Calculated properties

According to HISS, a substitutional carbon defect (C_O) near the interface of bixbyite In2O3(001) capped with amorphous Al2O3 (2.5 Å into the bixbyite In2O3 from interface 1) (remark: one site in one model; includes a wider rearrangement of the stack; the same calculation in HSE06 missed its lab check) has an ε(+4/+2) above E_V of bixbyite In2O3 of 2.82 eV.
According to transition-state theory on rev-vdW-DF2, Pb/H/Si(100)-(2×1) (single Pb adatom, one H per dimer atom) (remark: the same calculation in r2SCAN+rVV10 missed its lab check on barriers; the saddle is unconfirmed; assumes that the spin changes freely along the path; the prefactor is assumed, and may be tenfold off) has a hop frequency per pathway in the easiest direction at 25 °C of 1.7e-13 s⁻¹, a hop frequency per pathway in the easiest direction at 100 °C of 2.9e-08 s⁻¹, a hop frequency per pathway in the easiest direction at 250 °C of 0.030 s⁻¹ and a hop frequency per pathway in the easiest direction at 400 °C of 67 s⁻¹.
At the HSE06 level, an As vacancy near the Al2O3/Ga-terminated GaAs(001) interface (1.7 Å into the GaAs from interface 1, the upper cation-terminated (001) face of GaAs against Al2O3, at a site bonded to 4 Ga) (remark: one site in one model; one charge is only metastable; the defect moves or rebonds away from this site; includes a wider rearrangement of the stack; a lower state of another sort isn't counted; not converged with the cell's size; this method missed its lab check) shows a vertical transition level relative to the valence band maximum of GaAs, q = +2 → +1 of 0.12 eV, an E_relax after vertical transition (+2 → +1) of 0.24 eV, a vertical transition level relative to the valence band maximum of GaAs, q = +1 → +2 of -0.25 eV, an E_relax after vertical transition (+1 → +2) of 0.13 eV and a ΔQ = (Σ m_i ΔR_i²)^½ between charge states +2 and +1 of 2.4 amu^½ Å.
At the harmonic transition-state theory on rev-vdW-DF2 level, Ta(CH3O)3(NH)* + H* → Ta(CH3O)2(NH)* + CH3OH* on the N-terminated ε-TaN(10-11) surface (remark: this method missed its lab check on barriers; a lower path, on which other bonds change too, may exist; only an estimate, as no saddle converged) shows a base-10 logarithm of the per-site forward rate constant in s⁻¹ at 200 °C and unit coverages of -9.6, a base-10 logarithm of the per-site forward rate constant in s⁻¹ at 300 °C and unit coverages of -5.3, a base-10 logarithm of the per-site forward rate constant in s⁻¹ at 400 °C and unit coverages of -2.3 and a lg(k_rev/s⁻¹) at 300 °C, site-normalised, unit coverages of 2.2.
According to HSE06, an As vacancy near the interface of Al2O3 on cation-terminated In0.5Ga0.5As(001) (4.9 Å into the In0.5Ga0.5As from interface 1, the upper cation-terminated (001) face of In0.5Ga0.5As against Al2O3, at a site bonded to 2 Ga + 2 In) (remark: one site in one model; a metastable level; not converged with the cell's size; this method missed its lab check) has a vertical transition level relative to the valence band maximum of In0.5Ga0.5As, q = +3 → +2 of 0.57 eV, an E_relax after vertical transition (+3 → +2) of 0.53 eV, a vertical transition level relative to the valence band maximum of In0.5Ga0.5As, q = +2 → +3 of -0.53 eV, an E_relax after vertical transition (+2 → +3) of 0.56 eV and a ΔQ = (Σ m_i ΔR_i²)^½ between charge states +3 and +2 of 9.3 amu^½ Å.
According to r2SCAN+rVV10, the reaction N-TiCl3* + N2H4 → N-TiCl2(NHNH2)* + HCl (co-reactant's ligand exchange; following N-H* + TiCl4 → N-TiCl3* + HCl; the grafted Ti is bonded to one N and two NH of the surface) on TiN(111) surface with every next-layer N site occupied by NH (0.93 nm² cell) (remark: this method missed its lab check on barriers) has an E_a from the adsorbed state of 1.62 eV, a TS energy vs. separated reactants of 0.61 eV, a backward barrier from an intermediate of 0.06 eV and an overall reaction barrier, maximum energy rise from any state to a subsequent state, including product desorption of 2.00 eV.
At the rev-vdW-DF2 level, the reaction Ru(EtCp)(dmpd)* → Ru(dmpd)* + (EtCp)* on Ru(10-15) precovered with 5.9 NH per nm² (1.69 nm² cell, dmpd: 2,4-dimethylpentadienyl) (remark: this method missed its lab check on clean surfaces' barriers; the layer rearranges into a higher form than its reference, and a lower one may exist; the barrier may be far too high, as the path may not begin at the reactant's lowest pose; the saddle has no imaginary mode on a rigid slab; the search may have missed a lower arrangement of the layer) shows an activation barrier relative to the adsorbed reactant of 0.41 eV.
At the rev-vdW-DF2//r2SCAN+rVV10 level, the etch step Br2(g) → Br (on a further Ge) + Br (on the site's neighbour Ge and the site's own Ge), with the surface's Ge-Ge (the named bond) parted (the first reaction of Br2 near the Ge-Ge back bond of (*Ge)2(*GeBr)GeBr) on Ge(100)-(2×1), with one Br on each dimer atom (1.28 nm² cell) (remark: not checked against measurements) shows a pre-reaction adsorption energy (negative = favorable) of -0.27 eV and a product energy minus the sum of the isolated reactant energies of -0.39 eV.
At the DD-PBE0 on HSE06 geometries level, the Ga–vacancy complex (GaAl–VN) in AlN (charge 0, spin 1/2, about C1 symmetry, nucleus: Ga with 3 N at 1.97 to 2.00 Å, part of the defect and with the most spin) (remark: the sign means little, as η is near 1) shows a ⁶⁹Ga quadrupole coupling constant of 9.82 MHz.
At the rev-vdW-DF2 level, H2O2 adsorbate on the clean (111) surface of nickel (coverage 1.20 per nm², reacted: split into 2 × OH (on Ni), 1 O-O bond opened) (remark: the same calculation in r2SCAN+rVV10 missed its lab check; other products may be lower) shows a reaction energy for chemisorption from the gas, with reaction at the surface (negative = exothermic) of -4.08 eV.
According to RPBE//rev-vdW-DF2, cyclo[CCCHCHCHCH](ads) + O(ads) → cyclo[CCCCHCHCH](ads) + OH(ads) on Rh(100) has a reaction barrier referenced to the separately adsorbed reactants of 1.21 eV.
At the PBEsol ΔSCF on r2SCAN+rVV10 geometries level, a Mo atom (in Cl4Mo; bonded to 4 Cl, and to 4 Nb of the surface) of the adsorbed product of the step MoCl5 → MoCl4* + Cl* on pristine Nb(110) (coverage 0.81 per nm²) (remark: its lab check passed, but had no case like this; its calibration, in a metal, may not carry over; the product may have lower forms; less sure for a transition metal in a compound) shows an E_B(Mo 3d5/2) (E_F = 0, calibrated to one experimental line) of 227.45 eV.
According to B2GP-PLYP-D3(BJ)//ωB97X-D3(BJ), the gas-phase ion-pair formation e⁻ + NbCl4(SMe) → NbCl4⁻ + SMe⁺ (rearranged) + e⁻ (remark: not checked against measurements) has a 0 K thermochemical threshold energy of 7.70 eV.
At the HSE06 on r2SCAN geometries level, an O atom (bonded to 1 In, 1 Ga and 2 Zn; 3.19 Å from the defect) at two interstitial H from a split H2 (charge 0; as one H on metal and a hydroxyl; the metals nearest to either H are In at 1.7 Å, Zn at 2.4 Å, Zn at 2.4 Å, In at 2.8 Å and Zn at 3.4 Å) in amorphous InGaZnO4 of low density (4.75 g/cm³) (remark: such values missed their lab check; a learned potential made the glass; the structure isn't a minimum in HSE06) shows a ¹⁷O QCC (C_Q) of -3.60 MHz.
According to HSE06, the Ga–Ge complex (GaAl–GeAl) in corundum (Al2O3) (charge 0, spin 1/2, about C3 symmetry, nucleus: Al with 6 O at 1.84 to 1.99 Å, 3.47 Å from the atom with the most spin, mean of 3 alike) (remark: this charge is never the stable one; the isotropic part lacks core polarization) has a smallest-magnitude principal component of A(²⁷Al) of 2.57 MHz, an aluminum-27 A-tensor principal value ranked second by magnitude of 2.94 MHz and a largest-magnitude principal value of the ²⁷Al hyperfine tensor of 4.96 MHz.
At the PBEsol + harmonic transition-state theory on rescaled r2SCAN geometries and vibrations level, Cl_i diffusion in AlTa2C (P63/mmc, no. 194) (in the fastest direction, within the (001) plane) (remark: not checked against measurements) shows a log₁₀[D(100 °C)/(m² s⁻¹)] of -35.1, a log₁₀[D(400 °C)/(m² s⁻¹)] of -22.1, a log₁₀[D(800 °C)/(m² s⁻¹)] of -16.0, an effective activation energy of diffusivity, −k_B d(ln D)/d(1/T), at 400 °C of 2.17 eV and a log₁₀ of the diffusivity prefactor in m²/s at 400 °C of -5.9.
At the HSE06-D3(BJ)//r2SCAN+rVV10 level, the etch step H(g) → H (on its neighbour Si), with the surface's Ge-Si parted (the first reaction of H• near the Ge-Si back bond of (*Si)2(*SiH)GeH) on Si0.5Ge0.5(100)-(2×1), with one H on each dimer atom (near the site: one Si atom starts bonded to Si at 2.35, Ge at 2.38, Ge at 2.40, Ge at 2.41 Å, 1.22 nm² cell) (remark: not checked against measurements; one random arrangement of the alloy) shows a reaction energy with the separated reactants as the zero of energy of -1.07 eV.
At the ωB97M-V/SMD//B3LYP-D4 level, the aqueous oxidation of the Ge-Ge bond of Ge(GeH3)(SiH3)(OH)-GeH3 (a cluster model of SiGe) by H2O2 (3 further explicit waters, etchant at 1 mol/L, one-step oxidation) (remark: this method missed its lab check; a lower path may exist; ωB97M-V's barriers for Ge and SiGe are far above those from measured etch rates) shows a Gibbs free energy barrier at 25 °C (largest rise from the reactants or any preceding minimum) of 149.2 kJ mol⁻¹, a common logarithm of the transition-state theory (TST) rate per bond per second in 1 molar etchant at 25 °C of -13.3 and a dilute-limit log k at 25 °C (k = second-order Eyring rate constant per bond in M⁻¹ s⁻¹) of -13.3.
According to r2SCAN, Pt on Ni's site in amorphous Ni60Nb40 (mean over sites) (remark: not checked against measurements; a learned potential made the glass; only 2 sites gave a value; sites were chosen for an easy hop of the host's atom) has an energy gained on bringing a Ni vacancy from far away to a neighbouring site of 0.21 eV and a migration barrier into a neighboring Ni vacancy of 0.38 eV.
According to LC-ωPBE-D3(BJ)/SMD//B3LYP-D4, aqueous-phase Si–C bond cleavage by H2O in a Si(CH3)(OH)2-CH3 cluster model of low-k organosilicate glass (3 further explicit waters, in pure water, dissociative path) (remark: this method missed its lab check) has a Gibbs free energy of association of the separated reactants into the reactant complex at 25 °C of 12.4 kJ mol⁻¹, a Gibbs energy of the first transition state relative to the separated reactants (Si-C breaks and 3 H transfers, 25 °C) of 203.0 kJ/mol, a G_rel of the intermediate (bond cleaved without replacement, T = 25 °C, isolated reactants as zero) of 122.3 kJ mol⁻¹ and a Gibbs free energy change from the separated reactants to the product complex at 25 °C of -76.0 kJ mol⁻¹.
According to r2SCAN, vacancy-mediated migration of vanadium in Os (P63/mmc, no. 194) (on Os's site, paired with a vacancy of Os) (remark: not checked against measurements) has an in-plane migration barrier, (001) plane of 3.09 eV, an E_m (3D), upper bound of 3.15 eV, a highest saddle-point energy for solute jumps, relative to the most stable solute–vacancy pair of 1.59 eV and a vacancy–solute binding energy, positive for attraction of -0.03 eV.
At the RPBE//rev-vdW-DF2 level, CH2C(C)C(C)CH2* → CH2C(C)CC* + CH2* on Al/Ru-terminated RuAl(110) (remark: not checked against measurements) shows a ΔE_r (each adsorbed species calculated separately) of 0.51 eV.
At the PBE0-D3(BJ)/SMD//B3LYP-D4 level, the HF + SiH2F(SiH3) reaction yielding SiHF2(SiH3) + H2 in water (undissociated molecules at 1 mol/L in pure water, no explicit solvent) (remark: checked against only a few measurements; the continuum hydrates HF too weakly) shows a G(products) − G(reactants) at 25 °C of -98.9 kJ mol⁻¹.
According to rev-vdW-DF2, the reaction O2* → 2 O* on Ir(211) precovered with 9.1 O per nm² (1.09 nm² cell) (remark: the layer has a lower arrangement that the search missed; the layer rearranges into a higher form than its reference, and a lower one may exist; the search may have missed a lower arrangement of the layer) has an O–O distance at the transition state (breaking bond) of 1.76 angstrom, an abs(ν_imag) at the TS, rigid slab of 350 cm⁻¹, a net atomic Bader charges summed over the adsorbate in the transition state of -0.84 e and a zero-point energy correction to the forward activation energy of -0.03 eV.